{"formula": "lautite (AsCuS)", "case": "neutral Ar interstitial, cell size N_atoms = 24", "xc": "DFT (r2SCAN)", "maximum host-atom displacement Δr_max [angstrom]": 1.925}